First-principles data

## AlCsI4 (P21/c)
HSEsol results
magnetic moment per atom: 0.00 Bohr magnetons per atom

## K4ZnS3 (Cm)
r²SCAN results
magnetic moment per atom: 0.00 Bohr magnetons per atom

## BiAg2LaTe4 (P2/m)
r²SCAN+rVV10 results
magnetic moment per atom: 0.00 Bohr magnetons per atom

## BePtTi (Pnma)
r²SCAN results
magnetic moment per atom: 0.00 Bohr magnetons per atom

## AuKI2 (Pnma)
r²SCAN+rVV10 results
magnetic moment per atom: 0.00 Bohr magnetons per atom

## BiZr3 (Pm-3m)
PBE results
magnetic moment per atom: 0.00 Bohr magnetons per atom

## Ru2VTa (Fm-3m)
r²SCAN results
magnetic moment per atom: 0.00 Bohr magnetons per atom

## pyrite-type CdS2
PBE results
magnetic moment per atom: 0.00 Bohr magnetons per atom

## CuPb2F6 (Cmce)
r²SCAN results
magnetic moment per atom: 0.11 Bohr magnetons per atom

## CoNiKTe2 (I-4m2)
r²SCAN results
magnetic moment per atom: 0.00 Bohr magnetons per atom

## SmMnCoSi2 (I-4m2)
PBEsol results
remark: 4f moments left out
magnetic moment per atom: 0.00 Bohr magnetons per atom

## Mn3Rb2Se4 (Ibam)
r²SCAN+rVV10 results
magnetic moment per atom: 0.00 Bohr magnetons per atom

## alpha-PbF2 (Pnma)
r²SCAN+rVV10 results
magnetic moment per atom: 0.00 Bohr magnetons per atom

## TlMgLi2 (F-43m)
PBE results
magnetic moment per atom: 0.00 Bohr magnetons per atom

## Au2Ni3Ti (R3m)
r²SCAN results
magnetic moment per atom: 0.00 Bohr magnetons per atom

## Al2ZnCuMn4 (P4/mmm)
r²SCAN results
magnetic moment per atom: 0.00 Bohr magnetons per atom